Calculated properties

We ran B2GP-PLYP-D3(BJ)//ωB97X-D3(BJ) on gaseous GeH⁻ (triplet, anion of: germylidyne radical) (remark: the singlet is spin-contaminated, so the true gap is probably about twice this) and found that its electronic energy of the singlet relative to the triplet is 0.23 eV.
We ran PBEsol ΔSCF on r2SCAN+rVV10 geometries on a C atom (bonded to 3 H and N; C-N 1.48 Å; one of 5 alike) of intact adsorbed HfCp(NMe2)3 on clean (100) surface of silicon with p(2×2) ordering of buckled dimers (coverage 0.85 × 10¹⁴ cm⁻²) (remark: its lab check passed, but had no case like this; partly dissociated, with a bond stretched by over 18%) and found that its core-level C 1s binding energy (from the vacuum level of the adsorbate-free surface, calibrated to one measured line) is 290.99 eV.
When Lu3Cu3Ga8 in Immm (r2SCAN structure, axes a < b < c) is calculated with DFT (PBEsol), the ballistic conductance per area (across the (111) plane) is 0.324 ×10¹⁵ S/m².
When the reaction Mo((CH3)3CN)2(N(CH3)2)2* → Mo(CH3C(CH2)(CH3)N)((CH3)3CN)(N(CH3)2)2* + H* on Si-terminated Mo3Si(110) is calculated with rev-vdW-DF2 (remark: this method missed its lab check), the activation barrier from the adsorbed reactant is 1.59 eV and the energy of the transition state relative to the gas-phase reactant is -1.52 eV.